1. wet-chemical oxidation of SiGe by aqueous peracetic acid as modeled at the Si-H bond of the Si(GeH₃)₂(OH)-H cluster, stepwise oxidation mechanism, 3 additional explicit waters, etchant concentration 1 mol/L: r2SCAN-D4/SMD//B3LYP-D4 (remark: this method missed its lab check) Gibbs energy barrier at 25 °C (largest rise from the reactants or any minimum reached first) 57.5 kJ/mol, log10 of the Eyring rate per bond in s⁻¹ (25 °C, 1 mol/L of etchant) 2.7
2. aqueous cleavage of the In-O bond of In(OH)2(H2O)-OZn(OH)(H2O)2 (a cluster model of an oxide of In, Ga, Zn or Sn, such as IGZO or ITO) by oxalic acid, alternative path (not the lowest found) with the incoming ligand adding to the metal first, 3 extra explicit waters, 1 M etchant: ωB97M-V/C-PCM//B3LYP-D4 (remark: this method missed its lab check; the metal has fewer neighbors than in many solids, so may react far more easily than its film; the metal may hold too few waters; ωB97M-V's barriers on metals are below measured ones; forms with a further bridge, which can be much lower, were left out) Gibbs energy barrier at 25 °C (largest rise from the reactants or any minimum reached first) 50.4 kJ/mol
3. aqueous cleavage of the Sn-O bond of Sn(OH)3-OSn(OH)2CH3 (a cluster model of a tin-oxo resist) by H2O2 (keeping its O-O bond), 3 additional explicit water molecules, 1 M etchant, pathway in which the metal first binds the incoming group: LC-ωPBE-D3(BJ)/SMD//B3LYP-D4 (remark: this method missed its lab check; rough, as its top isn't a saddle; the metal has fewer neighbors than in many solids, so may react far more easily than its film; the metal may hold too few waters; ωB97M-V's barriers on metals are below measured ones; forms with a further bridge, which can be much lower, were left out) Gibbs energy barrier at 25 °C (largest rise from the reactants or any minimum reached first) 51.6 kJ/mol, log10 of the Eyring rate per bond in s⁻¹ (25 °C, 1 mol/L of etchant) 3.7
4. cleavage of the Si–O bond by HF in water for the Si(OSiH₃)(OH)₂-OSiH₃ cluster model of SiO₂, 3 extra explicit H2O, [etchant] = 1 M, associative pathway: r2SCAN-D4/SMD//B3LYP-D4 (remark: this method missed its lab check) Gibbs energy barrier at 25 °C (largest rise from the reactants or any minimum reached first) 48.2 kJ/mol, log10 of the Eyring rate per bond in s⁻¹ (25 °C, 1 mol/L of etchant) 4.4
5. oxidation of the Si–Si bond in the silicon cluster model Si(OH)₃-SiH₃ by HO₂⁻ in aqueous solution, stepwise oxidation mechanism, 2 additional explicit waters, etchant concentration 1 mol/L: LC-ωPBE-D3(BJ)/SMD//B3LYP-D4 (remark: this method missed its lab check) Gibbs energy barrier at 25 °C (largest rise from the reactants or any minimum reached first) 52.3 kJ/mol, log10 of the Eyring rate per bond in s⁻¹ (25 °C, 1 mol/L of etchant) 3.6
6. aqueous-phase reaction in which H₂O₂ oxidizes the Ge-H bond of a Ge(SiH₃)₂F-H cluster used to model SiGe, 3 extra explicit H2O, [etchant] = 1 M, one-step oxidation, not the lowest path found: r2SCAN-D4/SMD//B3LYP-D4 (remark: this method missed its lab check; ωB97M-V's barriers for Ge and SiGe are far above those from measured etch rates) Gibbs energy barrier at 25 °C (largest rise from the reactants or any minimum reached first) 85.4 kJ/mol
7. the aqueous cleavage of the Si-Si bond of SiH2(OH)-Si(SiH3)3 (a cluster model of silicon) by water, 3 further explicit waters, in pure water, direct path with no adduct: LC-ωPBE-D3(BJ)/SMD//B3LYP-D4 (remark: this method missed its lab check) Gibbs energy barrier at 25 °C (largest rise from the reactants or any minimum reached first) 86.5 kJ/mol, log10 of the Eyring rate per bond in s⁻¹ (25 °C, in pure water) -2.4
8. Si-H cleavage reaction between the OH⁻ anion and SiGe in aqueous media (cluster model: Si(GeH₃)F₂-H), associative alternative to the lowest reaction path identified, at 1 M etchant with 3 more explicit waters: DLPNO-CCSD(T)/CBS//B3LYP-D4 plus ωB97M-V/SMD solvation (remark: this method missed its lab check; rough, as a constrained structure stands in for a saddle) Gibbs energy barrier at 25 °C (largest rise from the reactants or any minimum reached first) 90.0 kJ/mol